Simulation summary

Task: estimate the HSE06 result for the (Cd_Ga + v_P) complex in GaP (gallium(III) phosphide) (charge +1, spin 1/2, about Cs symmetry, nucleus: Cd with 3 P at 2.49 Å, part of the defect, 3.96 Å from the atom with the most spin) (remark: this charge is never the stable one; the isotropic part lacks core polarization).
Answer: isotropic ¹¹¹Cd hyperfine coupling a -79.2 MHz and axial ¹¹¹Cd hyperfine coupling b (A∥ = a + 2b) -26.7 MHz

Q: What does r2SCAN+rVV10 give for the band of the Si-O stretch of OH bonded to Si (mixed with the motion of the slab's own bonds; the lower in wavenumber of 2 such; one mode per cell) at the reacting site before the step Al-O-H* + Hf(NMe2)4 → Al-O-Hf(NMe2)3* + HNMe2 (earlier: AlMe3 monomer binds at O-H and loses Me as CH4, then H2O replaces the grafted group's Me with OH, releasing CH4 (twice)) on hydroxylated (101) face of α-cristobalite SiO2 with 4.9 OH nm⁻² present as single silanols (computational cell 1.6 nm² in area) (remark: such values missed their lab check in r2SCAN+rVV10)?
A: The harmonic wavenumber is 927 cm-1.

Task: estimate the DD-r2SCAN result for a N_O center in tetragonal germanium oxide (overall spin moment 1 μB when the defect charge is 0, 0 μB when it is -1) (remark: such values missed their lab check).
Answer: vertical emission energy if radiative (electron capture at charge 0) 0.76 eV, vertical photoionization energy (electron release from charge -1) 3.25 eV, vertical emission energy if radiative (hole capture at charge -1) 1.75 eV and vertical photoionization energy (hole release from charge 0) 4.24 eV

Task: estimate the HSE06 result for a Cr_i center in cubic boron nitride (in the lowest-energy configuration along its migration path) (remark: not checked against measurements).
Answer: relaxation volume (charge 0) 16.4 Å³

Q: What does PBEsol at r2SCAN's lattice give for the (In_Cd + H_i) complex in CdTe (cadmium(II) telluride) (charge 0, C3v symmetry, local vibrational mode: the 3rd highest of 3, mostly of atoms other than the defect's H, 2-fold degenerate) (remark: may lie within the host's longitudinal optical band)?
A: The harmonic wavenumber (64-site cell, one k-point) is 161 cm-1.

Task: estimate the optB88-vdW//rev-vdW-DF2 result for the reaction BH2N(C(CH3)(NCH3))(CH3)* → Me-amd* + BH2* on Co(0001) (Me-amd: N,N'-dimethylacetamidinate) (remark: the same calculation in rev-vdW-DF2 missed its lab check).
Answer: energy of the transition state relative to the gas-phase reactant -1.50 eV

Task: estimate the PBEsol ΔSCF on r2SCAN+rVV10 geometries result for a Cl atom (bonded to Mo, and to Rh of the surface; one of 2 alike) of intact adsorbed MoCl5 on bare (111)-oriented rhodium surface (adsorption density 1.01 nm⁻²) (remark: not checked against measurements; includes a rearrangement of the slab).
Answer: core-level Cl 2p3/2 binding-energy shift (relative to Cl bonded to H in gaseous HCl, after adding the adsorbate-free surface's work function) -3.61 eV

Task: estimate the LDA on r2SCAN+rVV10 geometries result for a wurtzite-phase Ga0.67Sc0.33N (0001) layer between two grounded Al-terminated RhAl (001) contacts (8 cation monolayers, alloy ordered with zigzag chains of the minor cation, misfit taken up by straining the CsCl-type RhAl, atomically abrupt interfaces, no domain walls) (remark: the same calculation in r2SCAN+rVV10 missed its lab check; includes any change in the interface's bonding).
Answer: change in the electron barrier on polarization switching (pointing away from the electrode minus toward it) -1.13 eV

Task: estimate the DD-RSH-CAM result for Ge on Zr's site in ZrSiO4 (space group I41/amd) (remark: the carriers may be the host's own; a charge may not be stable; a further charge may be stable).
Answer: highest stable charge 2 e

Q: What does r2SCAN+rVV10 give for the band of the symmetric C-H stretch of CH2 bonded to C and Ir (one mode per cell) at the reacting site after the step Ru(EtCp)2 → C14H17Ru* + H* (Ru(EtCp)2 dissociates at a C-H bond of an ethyl's CH3) on bare Ir(111) (1.0 nm² cell) (remark: such values missed their lab check in r2SCAN+rVV10; the product may have lower forms)?
A: The harmonic wavenumber is 2975 cm-1, the anharmonic wavenumber (Morse estimate) is 2835 cm-1 and the harmonic wavenumber with D in place of H is 2162 cm-1.

Q: What does LAK on r2SCAN geometries give for an H atom (neighbours Ga at 1.58 Å (which has 4 O), Ga at 2.15 Å (5 O); nearest O at 2.55 and 2.69 Å) at an O vacancy holding one H (charge +1; as H on metal; the missing O was bonded to 3 Ga; nearest metals Ga at 2.0 Å, Ga at 2.1 Å, Ga at 2.2 Å, In at 3.5 Å and In at 3.7 Å) in amorphous oxide of In and Ga in the atomic ratio 1:5 (remark: such values missed their lab check, which had only other elements; a learned potential made the glass)?
A: The quadrupole coupling C_Q of ²H is 0.086 MHz and the field-gradient asymmetry η is 0.07.

Q: What does RPBE-D3//r2SCAN+rVV10 give for AlEt3 adsorbed on amorphous HfO2 with 6.7 F per nm² (intact molecule, surface coverage 0.84 nm^-2) (remark: not checked against measurements; one small patch, and a learned potential made the glass; counts from the monomer, though the vapour can be largely dimers; the surface is metastable, as it has a lower form)?
A: The adsorption energy (negative if bound) is -1.61 eV.